{"formula": "Rb₂NaInP₂", "sg": "Ibam", "xc": "r²SCAN+rVV10", "hole mass (along a) [m_e]": 0.58, "hole mass (along c) [m_e]": 1.9, "hole mass (along b) [m_e]": 7.5}
{"formula": "Rb₂Sn₂BiAs", "sg": "P3m1", "xc": "r²SCAN+rVV10", "hole mass (in the ab plane) [m_e]": 0.28, "hole mass (along c) [m_e]": 10}